Simulation summary

With r²SCAN, we obtain for Y4RhIn12 [Im-3m] an imaginary dielectric function ε_2 (interband only) at 0.5 eV of 90, an imaginary dielectric function ε_2 (interband only) at 0.75 eV of 57, an imaginary dielectric function ε_2 (interband only) at 1 eV of 59, an imaginary dielectric function ε_2 (interband only) at 1.25 eV of 38, an imaginary dielectric function ε_2 (interband only) at 1.5 eV of 26 and an imaginary dielectric function ε_2 (interband only) at 2 eV of 25.

With r²SCAN, we obtain for Au6AgPt [P4/mmm] an imaginary dielectric function ε_2 (interband only) at 0.5 eV of 124, an imaginary dielectric function ε_2 (interband only) at 0.75 eV of 41, an imaginary dielectric function ε_2 (interband only) at 1 eV of 17, an imaginary dielectric function ε_2 (interband only) at 1.25 eV of 13, an imaginary dielectric function ε_2 (interband only) at 1.5 eV of 13 and an imaginary dielectric function ε_2 (interband only) at 2 eV of 11.

Calculations on Ni4LaCaGe2 [P-6m2] with r²SCAN yield an imaginary dielectric function ε_2 (interband only) at 0.5 eV of 32, an imaginary dielectric function ε_2 (interband only) at 0.75 eV of 27, an imaginary dielectric function ε_2 (interband only) at 1 eV of 20, an imaginary dielectric function ε_2 (interband only) at 1.25 eV of 16, an imaginary dielectric function ε_2 (interband only) at 1.5 eV of 13 and an imaginary dielectric function ε_2 (interband only) at 2 eV of 10.

Calculations on NiCa2Ge [R3m] with r²SCAN+rVV10 yield an imaginary dielectric function ε_2 (interband only) at 3 eV of 4.5 and an imaginary dielectric function ε_2 (interband only) at 5 eV of 4.3.

Calculations on ZnFe2 [Cmcm] with r²SCAN yield an imaginary dielectric function ε_2 (interband only) at 3 eV of 14 and an imaginary dielectric function ε_2 (interband only) at 5 eV of 5.9.

Calculations on Nb5Mo4Ir [P4/mmm] with r²SCAN yield an imaginary dielectric function ε_2 (interband only) at 3 eV of 20 and an imaginary dielectric function ε_2 (interband only) at 5 eV of 20.

With r²SCAN, we obtain for Zr4Hf2Sc [R-3m] an imaginary dielectric function ε_2 (interband only) at 0.5 eV of 62, an imaginary dielectric function ε_2 (interband only) at 0.75 eV of 53, an imaginary dielectric function ε_2 (interband only) at 1 eV of 46, an imaginary dielectric function ε_2 (interband only) at 1.25 eV of 35, an imaginary dielectric function ε_2 (interband only) at 1.5 eV of 30 and an imaginary dielectric function ε_2 (interband only) at 2 eV of 26.

With r²SCAN, we obtain for Ga2Zn2Cu5 [C2/m] an imaginary dielectric function ε_2 (interband only) at 0.5 eV of 90, an imaginary dielectric function ε_2 (interband only) at 0.75 eV of 64, an imaginary dielectric function ε_2 (interband only) at 1 eV of 38, an imaginary dielectric function ε_2 (interband only) at 1.25 eV of 24, an imaginary dielectric function ε_2 (interband only) at 1.5 eV of 17 and an imaginary dielectric function ε_2 (interband only) at 2 eV of 10.

Calculations on Pd3NiCa2Ge4 [P-4m2] with r²SCAN yield an imaginary dielectric function ε_2 (interband only) at 0.5 eV of 45, an imaginary dielectric function ε_2 (interband only) at 0.75 eV of 60, an imaginary dielectric function ε_2 (interband only) at 1 eV of 37, an imaginary dielectric function ε_2 (interband only) at 1.25 eV of 26, an imaginary dielectric function ε_2 (interband only) at 1.5 eV of 17 and an imaginary dielectric function ε_2 (interband only) at 2 eV of 9.6.

With r²SCAN, we obtain for GaZn2PdSc4 [R-3m] an imaginary dielectric function ε_2 (interband only) at 0.5 eV of 73, an imaginary dielectric function ε_2 (interband only) at 0.75 eV of 27, an imaginary dielectric function ε_2 (interband only) at 1 eV of 16, an imaginary dielectric function ε_2 (interband only) at 1.25 eV of 14, an imaginary dielectric function ε_2 (interband only) at 1.5 eV of 14 and an imaginary dielectric function ε_2 (interband only) at 2 eV of 15.

With r²SCAN, we obtain for Ba2Zn3Ge [Fmmm] an imaginary dielectric function ε_2 (interband only) at 3 eV of 8.2 and an imaginary dielectric function ε_2 (interband only) at 5 eV of 5.5.

With r²SCAN, we obtain for Sn2Pt5Pd [Pbam] an imaginary dielectric function ε_2 (interband only) at 3 eV of 18 and an imaginary dielectric function ε_2 (interband only) at 5 eV of 8.0.

With r²SCAN, we obtain for Mg2Rh [I4/mmm] an imaginary dielectric function ε_2 (interband only) at 0.5 eV of 13, an imaginary dielectric function ε_2 (interband only) at 0.75 eV of 10, an imaginary dielectric function ε_2 (interband only) at 1 eV of 19, an imaginary dielectric function ε_2 (interband only) at 1.25 eV of 22, an imaginary dielectric function ε_2 (interband only) at 1.5 eV of 22 and an imaginary dielectric function ε_2 (interband only) at 2 eV of 15.

Calculations on Al6Au12Ba [R-3m] with r²SCAN yield an imaginary dielectric function ε_2 (interband only) at 3 eV of 5.9 and an imaginary dielectric function ε_2 (interband only) at 5 eV of 4.6.

With r²SCAN, we obtain for MoSi [P2_13] an imaginary dielectric function ε_2 (interband only) at 3 eV of 18 and an imaginary dielectric function ε_2 (interband only) at 5 eV of 9.7.

Calculations on Rh2CaAs2 [I4/mmm] with r²SCAN yield an imaginary dielectric function ε_2 (interband only) at 3 eV of 10 and an imaginary dielectric function ε_2 (interband only) at 5 eV of 6.0.